DFT results

When rhombohedral Ti5Al2C2N (space group #166) is calculated with r2SCAN meta-GGA, the Im ε_inter at ħω = 3 eV is 15 and the Im ε_inter at ħω = 5 eV is 12.
When orthorhombic LaPt4In (space group #65) is calculated with r2SCAN meta-GGA, the Im ε_inter at ħω = 3 eV is 12 and the Im ε_inter at ħω = 5 eV is 6.7.